Calculated properties

Calculations on Sr2NiZn2As3 (space group P63/mmc, No. 194) with r²SCAN with spin-orbit coupling in second variation yield a MCA constant K at the r²SCAN level of 0.14 MJ/m³, a r2SCAN MAE per magnetic atom of 0.159 meV and a r2SCAN m_orb at the site with the largest local moment of 0.037 μ_B.